Compound; Space group; Case; Method; B_0 [GPa]; observed
tetragonal Co2Ni2GeSi; P4mm, #99; keeping the Pt2Ni2GeSi lattice; PBEsol; 98; -
tetragonal AgGaSe2; P-4m2, #115; -; PET-OMat-S (machine-learned potential); 50; AgGaSe2 (chalcopyrite, I-42d): bulk modulus 54.8 GPa